Computed values

LuAg6O8Cl (Fm-3m) / DFT (r2SCAN) / PDOS(E_F) of silver 4d orbitals per eV per atom of Ag: 0.63 / PDOS(E_F) of lutetium 5d orbitals per eV per atom of Lu: 0.13 / PDOS(E_F) of lutetium 4f orbitals per eV per atom of Lu: 0.022 / PDOS(E_F) of chlorine 3p orbitals per eV per atom of Cl: 0.15 / PDOS(E_F) of oxygen 2p orbitals per eV per atom of O: 0.56
Nb4Zn5 (I4/mmm) / DFT (r2SCAN) / PDOS(E_F) of niobium 4d orbitals per eV per atom of Nb: 1.38 / PDOS(E_F) of zinc 3d orbitals per eV per atom of Zn: 0.020
KNiOs2O8 (C2/m) / r2SCAN+U / PDOS(E_F) of nickel 3d orbitals per eV per atom of Ni: 0.087 / PDOS(E_F) of osmium 5d orbitals per eV per atom of Os: 0.36 / PDOS(E_F) of oxygen 2p orbitals per eV per atom of O: 0.11
black P (Cmce) / r2SCAN+rVV10 / PDOS(E_F) of phosphorus 3p orbitals per eV per atom of P: 0.003
Ni3GaSn5 (C2/m) / DFT (r2SCAN) / PDOS(E_F) of nickel 3d orbitals per eV per atom of Ni: 0.24 / PDOS(E_F) of gallium 4s orbitals per eV per atom of Ga: 0.063 / PDOS(E_F) of gallium 4p orbitals per eV per atom of Ga: 0.18 / PDOS(E_F) of tin 5s orbitals per eV per atom of Sn: 0.057 / PDOS(E_F) of tin 5p orbitals per eV per atom of Sn: 0.24
ScCoGa5 (P4/mmm) / DFT (r2SCAN) / PDOS(E_F) of scandium 3d orbitals per eV per atom of Sc: 0.41 / PDOS(E_F) of cobalt 3d orbitals per eV per atom of Co: 0.57 / PDOS(E_F) of gallium 4s orbitals per eV per atom of Ga: 0.030 / PDOS(E_F) of gallium 4p orbitals per eV per atom of Ga: 0.17
Ba11Sb10 (Immm) / r2SCAN+rVV10 / PDOS(E_F) of barium 5d orbitals per eV per atom of Ba: 0.023 / PDOS(E_F) of antimony 5s orbitals per eV per atom of Sb: 0.001 / PDOS(E_F) of antimony 5p orbitals per eV per atom of Sb: 0.029
ZrBe2 (P6/mmm) / DFT (r2SCAN) / PDOS(E_F) of zirconium 4d orbitals per eV per atom of Zr: 0.97
Mg7In2Ga2 (C2/m) / DFT (r2SCAN) / PDOS(E_F) of indium 5s orbitals per eV per atom of In: 0.098 / PDOS(E_F) of indium 5p orbitals per eV per atom of In: 0.42 / PDOS(E_F) of gallium 4s orbitals per eV per atom of Ga: 0.089 / PDOS(E_F) of gallium 4p orbitals per eV per atom of Ga: 0.40
CaGeBi (Cmcm) / r2SCAN+rVV10 / PDOS(E_F) of calcium 3d orbitals per eV per atom of Ca: 0.26 / PDOS(E_F) of germanium 4s orbitals per eV per atom of Ge: 0.049 / PDOS(E_F) of germanium 4p orbitals per eV per atom of Ge: 0.29 / PDOS(E_F) of bismuth 6s orbitals per eV per atom of Bi: 0.036 / PDOS(E_F) of bismuth 6p orbitals per eV per atom of Bi: 0.41
TiV6Fe2 (C2/m) / DFT (r2SCAN) / PDOS(E_F) of titanium 3d orbitals per eV per atom of Ti: 0.55 / PDOS(E_F) of vanadium 3d orbitals per eV per atom of V: 0.80 / PDOS(E_F) of iron 3d orbitals per eV per atom of Fe: 0.32
TaFeIrAl (F-43m) / DFT (r2SCAN) / PDOS(E_F) of tantalum 5d orbitals per eV per atom of Ta: 0.22 / PDOS(E_F) of iron 3d orbitals per eV per atom of Fe: 0.42 / PDOS(E_F) of iridium 5d orbitals per eV per atom of Ir: 0.22 / PDOS(E_F) of aluminum 3p orbitals per eV per atom of Al: 0.14